First-principles data

TiSi2-type titanium digermanide was studied in PBEsol, where its magnetization M equals 0.00 μB per atom.
La2Zn2O5 (Pnma) was studied in r²SCAN+rVV10, where its magnetization M equals 0.00 μB per atom.